Computed values

crystal & system & functional & remark & core-level Ni 2p3/2 binding-energy shift (relative to the substrate's own line) [eV] \\
\hline
NiSi(010) (clean surface, Pnma indexing, b = shortest axis) & surface Ni atom (bonded to 4 Si, and to Cl of the adsorbate; 0.1 Å above the adsorbate-free surface's top heavy atom) beside intact adsorbed SiCl2, coverage 0.89 per nm² & PBEsol ΔSCF on r²SCAN+rVV10 geometries & its lab check passed, but had no case like this; the thin slab distorts; the surface is metastable, as it has a lower form; at best metastable, as a reacted form is lower & -0.87 \\